Simulation summary

Within r²SCAN, Ca2 N6 Sr1 Ti3 (C2/m) is found to have a net magnetization of 0.00 μ_B/atom. C2 Mg3 N4 O1 (P-3m1) was studied in HSE06, where its theoretical band gap Eg equals 4.99 eV. Within r²SCAN+rVV10, H1 Rb1 Se2 V2 (P4/mmm) is found to have a formation energy of -1.01 eV per atom. Within r²SCAN, Be1 Si1 Sr1 (P6_3/mmc) is found to have a formation energy of -0.33 eV per atom.